Computed values

Ni (space group Fm-3m), freestanding nanowire (growth direction [100], diameter 0.73 nm), 14 atoms per unit cell by RPBE on rescaled PBEsol geometries (remark: a lower magnetic state may have been missed) => maximum magnetic moment per atomic site 0.82 μB, minimum local magnetic moment (negative if antiparallel to the largest) 0.68 μB, Σμ_i over all atoms in the 14-atom cell 10.52 μB
Ta$_2$Si (space group I4/mcm), freestanding nanowire (growth direction [001], diameter 0.98 nm), modeled as a periodic Ta$_{16}$Si$_8$ cell of 24 atoms by PBEsol on rescaled r2SCAN geometries (remark: partly reconstructed from the ideal cut; functionals differ widely on its moments; another spin state competes) => maximum magnetic moment per atomic site 0.09 μB, minimum local magnetic moment (negative if antiparallel to the largest) 0.00 μB, Σμ_i over all atoms in the 24-atom cell 0.25 μB